Formula  Space group  Case  Method  Remark  Result
In2Si2O7  Fd-3m  at 6 GPa  DFT-PBE  -  calculated energy gap 2.23 eV
ReSnSe₄  P2/m, #10  -  DFT (LDA)  doubtful: it includes the strain energy of another functional's geometry  E_form -0.18 eV per atom
Au3Ag3Sn2  Amm2  -  DFT-PBE  doubtful  density of states within about 0.2 eV of the Fermi energy 0.307 states/eV per atom
BP  P-6m2  +2% biaxial strain in the (0001) plane, other dimensions held  DFT (LDA)  doubtful  directionally averaged hole effective mass (harmonic mean) 0.306 mₑ
SrCaCd4P4  C2/m  -  DFT-PBEsol  -  calculated smallest direct gap 0.806 eV
NiCo₂FeB₄  Pm, #6  (100)-plane biaxial strain: -4.5%, cell clamped out of plane  DFT-PBE  doubtful  energy relative to the unstrained structure 73.78 meV atom⁻¹
ordered Si₁.₅Ge₁.₅N₄  Cc, #9  +5.4% [001]/[010] shear strain  DFT-PBE  -  calculated energy gap 3.45 eV
Sn₂Ge₅Si₅  P3m1, #156  uniaxially strained by +3% along [112̄0]  MACE-MPA-0 (machine-learned potential)  -  energy relative to the unstrained structure 5.488 meV atom⁻¹; longitudinal stress in uniaxial tension (+) or compression (−) 2.418 GPa
linnaeite (tricobalt tetrasulfide)  -  uniaxially strained by +0.75% along [001]  DFT-PBE  -  calculated energy gap 0.00 eV
Sc₃LiNa₂S₆  P2/m, #10  -  PET-MAD-S 1.6 (machine-learned potential)  -  lowest zone-center optical phonon frequency (negative if imaginary) 118.6 cm^-1
Na3Hg  Fm-3m  at 6 GPa  PET-OMat-S (machine-learned potential)  -  lowest zone-center optical phonon frequency (negative if imaginary) 104.3 cm^-1
Sn₂CoMnO₆  R3, #146  (0001)-plane biaxial strain: -3.6%, cell clamped out of plane  DFT-PBEsol  -  average nearest-neighbour interatomic distance 1.991 Å; shortest bond length from O to its first coordination sphere 1.968 Å; distance from O to its farthest first-shell neighbor 2.177 Å
VZrN₂  P4/mmm, #123  under 2.5 GPa  DFT-r2SCAN  -  total magnetic moment per atom 0.51 μB per atom
Al₃AsSb₂  P3m1, #156  +3% strain along [112̄0], no Poisson relaxation  DFT-PBE  -  average nearest-neighbour interatomic distance 2.605 Å; shortest bond length from As to its first coordination sphere 2.510 Å; distance from As to its farthest first-shell neighbor 2.622 Å
zinc-blende scandium mononitride  -  -  DFT-PBE  -  VRH shear modulus G 45.06 GPa; E_VRH 122.1 GPa; relative energy (rocksalt phase = 0) 303.3 meV atom⁻¹; Poisson's ratio from the Hill-averaged bulk and shear moduli 0.355; longitudinal sound speed in the polycrystalline material 7.752 km s⁻¹
Ba2ZrTiO6  Fm-3m  -0.5% uniaxial strain along [111]  DFT-r2SCAN  -  energy relative to the unstrained structure 0.358 meV atom⁻¹; longitudinal stress in uniaxial tension (+) or compression (−) -1.364 GPa